DFT results

Q: What does r2SCAN+rVV10 give for F5KOTe in #1?
A: The shear modulus is 13 GPa and the Young's modulus is 33 GPa.

Task: estimate the DFT (r2SCAN) result for the (130) surface of LaSc2O4 in Cmcm.
Answer: work function 2.49 eV